{"compound": "O interstitial near the amorphous Al₂O₃/amorphous In₃GaZn₂O₈ interface", "system": "1.4 Å into the amorphous Al2O3 from interface 2, bonded to 1 Al + 2 O at charge +2, bonded to 3 Al + 1 In at charge -2, Fermi level at the VBM of amorphous In3GaZn2O8, against O2 molecules", "method": "r²SCAN", "remark": "one site in one model; includes a wider rearrangement of the stack; not checked against measurements", "defect formation energy in charge state -2 [eV]": 2.10}
{"compound": "amorphous 1:3:6 indium-gallium-zinc oxide", "system": "O atom (bonded to 1 Ga and 2 Zn; 2.76 Å from the defect) at interstitial H (charge -1; as H on metal; nearest metals Zn at 1.7 Å, Ga at 1.9 Å, Ga at 2.8 Å, In at 2.8 Å and Zn at 2.9 Å)", "method": "LAK on r²SCAN geometries", "remark": "such values missed their lab check; a learned potential made the glass; usually not the lowest form at this charge", "¹⁷O quadrupolar coupling constant C_Q [MHz]": -3.57}
{"compound": "shorted metal-ferroelectric-metal structure of Pca2_1 Hf₀.₅Zr₀.₅O₂(001) with Ni(111) as top and bottom electrodes", "system": "film thickness 8 cation planes, chemically ordered alloy, face-centered cubic nickel strained in-plane to match the film, atomically sharp interfaces, single-domain state, P measured from cubic fluorite", "method": "RPBE on r²SCAN+rVV10 geometries", "remark": "the same calculation in HSE06 missed its lab check", "electron barrier Φe at the interface with negative bound polarization charge [eV]": 1.64, "electron barrier height for polarization directed toward the interface [eV]": 2.32, "p-type SBH (polarization away from the interface) [eV]": 2.53, "hole Schottky barrier height with polarization pointing toward the interface [eV]": 1.84}
{"compound": "quartz (silica)", "space_group": "P3₂21", "system": "fluorine–hafnium defect pair (F_{O}–Hf_{Si}), spin-polarized, total moment 1 μB at charge state 0 and 0 μB at charge state -1, not the lowest-energy structure but a metastable one at charge state 0", "method": "HISS + one-dimensional multiphonon theory with HSE06 coupling", "remark": "one charge is never the lowest (negative U); it has rearranged away from the named sites; one vibration describes it poorly; depends on where the coupling is taken; such values missed their lab check badly, and real capture can be far faster", "σn(T = 300 K) for direct multiphonon capture of an electron at a defect of charge 0 [cm²]": 5.5e-15}
{"compound": "bare, unpassivated (110) GaAs", "system": "C atom (bonded to 3 H and N; one of 10 alike) of intact adsorbed Ta(NMe2)5, coverage = 0.74/nm2", "method": "r²SCAN+rVV10", "length of the shortest carbon–hydrogen bond [Å]": 1.09, "largest bond length d(C–H) [Å]": 1.10, "interatomic distance between bonded C and N atoms [Å]": 1.46, "perpendicular height above the outermost heavy atom of the adsorbate-free substrate [Å]": 3.3}
{"compound": "(0001)-oriented α-Al₂O₃ with a hydroxylated surface (15.3 bridging OH sites/nm²)", "system": "gain peak (mostly the umbrella of CH3 bonded to Si) in the infrared difference spectrum (after less before, reacting groups only, field normal to the surface, 20 cm-1 line width) of the step O-H* + O-SiMe2(NMe2)* → (O)2SiMe2* + HNMe2 (earlier: SiMe2(NMe2)2 binds at O-H and loses NMe2 as HNMe2), 1.4 nm² per periodic cell", "method": "r²SCAN+rVV10", "remark": "such values missed their lab check in r2SCAN+rVV10; the product may have lower forms", "band position (harmonic approximation) [cm⁻¹]": 1267}
{"compound": "Cl on O's site in amorphous In-Ga-Zn oxide (In:Ga:Zn = 1:4:1)", "system": "mean over sites, Fermi level at the conduction band minimum, against ½Cl2 and ½O2", "method": "HSE", "remark": "a learned potential made the glass; not checked against measurements; some of its traps are shallow in r2SCAN, and may ionise in a larger cell", "formation energy in charge state -1 [eV]": 3.31}
{"compound": "amorphous 10:1:1 indium-gallium-zinc oxide", "system": "O atom (bonded to 3 In; 3.39 Å from the defect) at an O vacancy holding one H (charge -1; as H on metal; the missing O was bonded to 4 In; nearest metals In at 2.0 Å, In at 2.0 Å, In at 2.5 Å, In at 2.5 Å and Zn at 3.4 Å)", "method": "LAK on r²SCAN geometries", "remark": "such values missed their lab check; a learned potential made the glass; it may ionize in a larger cell; metals trap two of the electrons, and in HSE06 such forms are almost never as stable as charge +1", "¹⁷O quadrupolar coupling constant C_Q [MHz]": 4.46}
{"compound": "Te-site-doped CdTe (F-43m) with 2.3×10²⁰ I atoms per cm³ (1.56% of that sublattice)", "system": "periodic doping, neutral charge state, lattice vectors held at pristine r2SCAN+rVV10 values, SOC off", "method": "LAK on r²SCAN geometries", "remark": "not checked against measurements", "carrier group velocity at the Fermi surface divided by that of the pristine host band, corrected for the array's zone folding": 0.99, "band-unfolding weight on the Fermi surface [%]": 98, "I-projected weight of the band at EF [%]": 1.0, "host band weight on the substitution site before doping (at the Fermi surface) [%]": 0.9}
{"compound": "Ca-doped polar orthorhombic HfO₂ (Pca2₁) with Ca on 6.25% of cation sites and charge-compensating vacancies on 3.12% of O sites", "system": "uniform switching through the tetragonal structure, (111) film, ε_biax = -2%, one quasirandom Hf₃₀Ca₂O₆₂ cell", "method": "r²SCAN", "remark": "not checked against measurements; the tetragonal structure is distorted", "ferroelectric switching barrier [meV per formula unit]": 54.3, "end-point energy difference of the switching path (final minus initial) at fixed dopant arrangement [meV per formula unit]": 48.3, "spontaneous polarisation along c, taken as half the switched charge [μC/cm2]": 45.8}
{"compound": "germanium-I", "system": "indium–indium defect pair (In_{Ge}–In_{Ge}), spin state with total moment 0 μB for defect charge 0 and 1 μB for defect charge -1", "method": "DD-r²SCAN", "remark": "the pair isn't bound at some charges; such values missed their lab check", "vertical emission energy for radiative capture of an electron by the defect in charge state 0 [eV]": 0.36, "Franck-Condon photoionization energy for electron release from charge -1 [eV]": 0.57, "vertical emission energy for radiative hole capture at charge state -1 [eV]": 0.13, "vertical hole photoionization energy of the defect in charge state 0 [eV]": 0.35}
{"compound": "F interstitial in amorphous In-Ga-Zn-O (In:Ga:Zn = 3:1:2)", "system": "site where it relaxes to a fluoride ion in the -1 charge state, d(F–In) = 2.27, 2.28, 2.44 Å, EF = EC, μ_F = ½E(F₂)", "method": "HISS", "remark": "a learned potential made the glass; not checked against measurements; one site in one model; includes a lasting rearrangement of the glass", "formation energy in charge state -1 [eV]": -3.40}